First-principles data

## SrMg₃₀ZnO₃₂ in P4/mmm
r2SCAN results
effective mass of electrons: 0.37 m_0

## Li₂AgNiCl₆ in P1
r2SCAN+U results
effective mass of electrons: 2.30 m_0

## rutile ruthenium dioxide
HSE06 results
effective mass of electrons: 0.58 m_0

## C₁₄H₁₀CdN₂O₅ in P2/c
r2SCAN+rVV10 results
effective mass of electrons: 7.50 m_0

## Mg2MnSbO6 in P21/m
r2SCAN+U results
effective mass of electrons: 2.00 m_0

## RuSbAs in Pmn2₁
r2SCAN results
effective mass of electrons: 0.79 m_0

## Ge2MoF8 in P-1
r2SCAN+U+rVV10 results
effective mass of electrons: 8.90 m_0

## KBa₂AcO₄ in P2/m
r2SCAN results
effective mass of electrons: 0.58 m_0